compound	space group	system	theory	remark	result
rhombohedral GeSi$_2$N$_4$	R3m, no. 160	under 16 GPa pressure	GFN1-xTB (tight binding)	-	theoretical band gap 3.4 eV
tetragonal Ta-Nb-W-Ru compound Ta2NbWRu4	P4mm	-	r2SCAN	-	average DOS within approximately ±0.2 eV of the Fermi level 0.853 states/eV per atom
hexagonal TaWSe$_4$	P-6m2, no. 187	+1.5% biaxial strain parallel to (0001)	r2SCAN	-	average DOS within approximately ±0.2 eV of the Fermi level 0.413 states/eV per atom
rhombohedral B$_{13}$C$_2$	-	-	r2SCAN	-	E$_{form}$ -0.1 eV per atom
hcp metallic rhodium	P6$_3$/mmc, no. 194	-	PBEsol	-	average DOS within approximately ±0.2 eV of the Fermi level 1.645 states/eV per atom
Ge4SSe3	Pm	+1% biaxial strain in the (001) plane	WC	-	theoretical min. direct gap 0.985 eV
Ba3SrHf2O8	Amm2	-	r2SCAN	doubtful	E$_{form}$ -3.5 eV per atom
NaBiTi2O6	P4mm	-	PBEsol	-	shear sound speed (polycrystalline) 2.421 km s⁻¹; Debye temperature from elastic wave velocities 350.4 K
monoclinic Ge$_3$Si$_3$N$_8$	Pm, no. 6	uniaxial [001] strain of +1%	PBEsol	-	theoretical min. direct gap 3.172 eV
tetragonal PNbS$_4$	I-4, no. 82	+2% biaxial strain parallel to (001)	PBEsol	-	atomic volume 25 Å³ per atom
orthorhombic CdVO$_3$	Cmmm, no. 65	-	LDA+U	-	largest local magnetic moment (spin contribution) 0.804 μ_B; structural energy difference relative to the Cmcm form 299.1 meV per atom
cubic Li$_2$AuSn	F-43m, no. 216	cell parameters taken from Li$_2$AuGe	PET-MAD-S 1.6 (machine-learned potential)	-	K$_0$ 118 GPa